GGA-PBEsol predicts that AlGa$_{2}$P$_{2}$Sb in I$\bar{4}$m2 (under 4.5 GPa) has a lowest zone-center optical phonon frequency (negative if imaginary) of 56.20 cm⁻¹, an average κ$_{L}$ at 300 K of 18.00 W m-1 K-1, a lattice thermal conductivity perpendicular to the c axis at 300 K of 21.10 W m-1 K-1 and a directionally averaged lattice thermal conductivity at 300 K without isotope scattering of 18.27 W m-1 K-1.
GGA-PBEsol gives Rh2PdSb in I4/mmm a lowest zone-center optical phonon frequency (negative if imaginary) of 129.5 cm⁻¹.
GGA-PBEsol gives Mg2SeTe in P4/mmm a lowest zone-center optical phonon frequency (negative if imaginary) of 39.00 cm⁻¹.
r²SCAN predicts that Ir$_{7}$Fe in Fm$\bar{3}$m (under 10 GPa) (remark: not the ground state) has a lowest zone-center optical phonon frequency (negative if imaginary) of 94.11 cm⁻¹.
HSE03 predicts that SnAu in P6/mmm (in the CuSn lattice) has a lowest zone-center optical phonon frequency (negative if imaginary) of -93.77 cm⁻¹.
GGA-PBEsol predicts that ZrSnI$_{6}$ in R$\bar{3}$ has a lowest zone-center optical phonon frequency (negative if imaginary) of 29.59 cm⁻¹.
r²SCAN+D3(BJ) predicts that Cs2GeCl5I in I4mm has a lowest zone-center optical phonon frequency (negative if imaginary) of 43.66 cm⁻¹, a mean high-frequency relative permittivity of 3.184 and a directionally averaged long-wavelength refractive index of 1.784.
PET-OMat-S (machine-learned potential) gives NiPt$_{2}$Fe in P4/mmm ((001)-plane biaxial strain: +0.5%) a lowest zone-center optical phonon frequency (negative if imaginary) of 97.62 cm⁻¹.
GGA-PBEsol predicts that NiCuV in P$\bar{6}$m2 has a lowest zone-center optical phonon frequency (negative if imaginary) of -161.0 cm⁻¹.
GGA-PBEsol predicts that ZnAg$_{2}$SiSSe$_{3}$ in Cm ((100)-plane biaxial strain: -0.8%) has a lowest zone-center optical phonon frequency (negative if imaginary) of 38.04 cm⁻¹.
PET-OMAD-S (machine-learned potential) predicts that PbSiGe$_{6}$ in I$\bar{4}$ (+3% biaxial strain in (001), no Poisson relaxation) has a lowest zone-center optical phonon frequency (negative if imaginary) of 58.45 cm⁻¹.
HISS predicts that Ir$_{2}$Si in P$\bar{6}$2m has a lowest zone-center optical phonon frequency (negative if imaginary) of -97.75 cm⁻¹.
GGA-PBEsol predicts that Rb$_{2}$HOBr in P2$_{1}$/m has a lowest zone-center optical phonon frequency (negative if imaginary) of 33.50 cm⁻¹, a mean high-frequency relative permittivity of 2.608 and a directionally averaged long-wavelength refractive index of 1.615.
GGA-PBEsol gives Be$_{2}$MgSeS$_{2}$ in Cc ([001] axis strained by +2.4%, remaining dimensions unchanged) a lowest zone-center optical phonon frequency (negative if imaginary) of 88.76 cm⁻¹.
GGA-PBEsol predicts that AlGa$_{3}$BN$_{5}$ in R3m has a lowest zone-center optical phonon frequency (negative if imaginary) of 91.29 cm⁻¹, a mean high-frequency relative permittivity of 5.478, a directionally averaged long-wavelength refractive index of 2.341 and a n$_{e}$ − n$_{o}$ of -0.028.
GGA-PBEsol gives ScCoFeGe2 in I-4m2 (-2.25% biaxial strain in the (001) plane) a lowest zone-center optical phonon frequency (negative if imaginary) of 140.2 cm⁻¹.